First-principles data

Calculations on an O atom (neighbours Ga at 2.11 Å (which has 5 O), In at 2.11 Å (6 O), In at 2.22 Å (5 O), In at 2.28 Å (7 O)) in amorphous In-Ga oxide (In:Ga = 1:1) (defect-free, quenched sample 4, 1 eV broadening, energy scale calibrated to ZnO's measured peak) with r²SCAN with half a core hole (remark: not checked against measurements; a learned potential made the glass) yield an absolute height of the 1st of 2 peaks in the oxygen K-edge absorption spectrum of 1.25 Mb and an O K-edge XAS peak cross-section (peak 2 of 2) of 1.21 Mb.